monoclinic CuGeSiP3 [Cm, #8] (at 300 K) was studied in r2SCAN, where its phonon frequency below which 50% of the heat is carried for a grain size of 100 nm equals 90 1/cm and its phonon frequency below which 90% of the heat is carried for a grain size of 100 nm equals 170 1/cm.
Within r2SCAN+U, Mn 2p3/2 core-level photoemission in orthorhombic barium manganese ruthenium oxide (Ba4MnRuO8) [Cmmm, #65] is found to have an EB measured from E_VBM of 642.43 eV.